[r²SCAN] Sr₂Cu₂CoO₂S₂ (I4/mmm, #139): rms vibrational amplitude of strontium along a single axis at T = 298 K = 0.085 Å, rms vibrational amplitude of copper along a single axis at T = 298 K = 0.141 Å, rms vibrational amplitude of cobalt along a single axis at T = 298 K = 0.081 Å, rms vibrational amplitude of oxygen along a single axis at T = 298 K = 0.092 Å, rms vibrational amplitude of sulfur along a single axis at T = 298 K = 0.095 Å
[r²SCAN] ordered Sr₀.₂Ca₀.₈O (C2/m, #12): rms vibrational amplitude of strontium along a single axis at T = 298 K = 0.069 Å, rms vibrational amplitude of calcium along a single axis at T = 298 K = 0.073 Å, rms vibrational amplitude of oxygen along a single axis at T = 298 K = 0.080 Å
[r²SCAN] 1:2 ordered perovskite barium magnesium tantalate: rms vibrational amplitude of barium along a single axis at T = 298 K = 0.075 Å, rms vibrational amplitude of magnesium along a single axis at T = 298 K = 0.071 Å, rms vibrational amplitude of tantalum along a single axis at T = 298 K = 0.053 Å, rms vibrational amplitude of oxygen along a single axis at T = 298 K = 0.081 Å
[r2SCAN+rVV10] stannite Cu₂CdSnTe₄: rms vibrational amplitude of copper along a single axis at T = 298 K = 0.140 Å, rms vibrational amplitude of cadmium along a single axis at T = 298 K = 0.138 Å, rms vibrational amplitude of tin along a single axis at T = 298 K = 0.112 Å, rms vibrational amplitude of tellurium along a single axis at T = 298 K = 0.115 Å